Calculated properties

ordered LuTa<sub>0.5</sub>Nb<sub>0.5</sub>O<sub>4</sub> in P2, no. 3 was studied in DFT (PBE) (remark: doubtful: it includes the strain energy of another functional's geometry), where its energy of mixing from LuTaO4 and LuNbO4 in the P2/c structure equals 0.717 meV/atom.
the zinc blende Sn<sub>0.5</sub>Ge<sub>0.5</sub> (110) surface (8.8 Å film, hydrogen-capped) was studied in DFT (PBE), where its distance between the film's outermost nuclei other than H equals 6.485 Å and its shortest distance between two atoms other than H equals 2.661 Å.
A slab model of the (100) surface of TaGa<sub>2</sub>Al (about 8 Å thick) was studied in MS2, where its computed band gap equals 0.00 eV.
Within MACE-MPA-0 (machine-learned potential), a Ti atom occupying a Zr lattice site in ZrSeF<sub>2</sub> in P4/mmm, no. 123 (1 in 8) is found to have a substitution energy of 0.90 eV.
Within rSCAN, P substituting for Te in a sheet of CuTe (25% P) (remark: doubtful) is found to have a density of states within about 0.4 eV of the Fermi level of 0.354 states/eV per atom.
Na<sub>4</sub>H<sub>3</sub>F in Pm-3m, no. 221 was studied in PW91, where its mean electron effective mass equals 0.48 m_e.
In substituting for Fe (site 2 of 3) in MnFe5Se6 in P-3m1 (20% In) was studied in DFT-LDA, where its mean distance from the doped site to its 8 nearest neighbours equals 3.250 Å and its change in volume per atom equals 15.91 %.
Within r2SCAN meta-GGA, SnGeSi<sub>4</sub> in Cm, no. 8 is found to have a lattice constant a of 11.13 Å, a lattice constant b of 3.983 Å, a lattice constant c of 13.26 Å, a density of 3.432 g/cm³, a mean distance to the nearest neighbour of 2.396 Å and a β of the conventional cell of 91.60 °.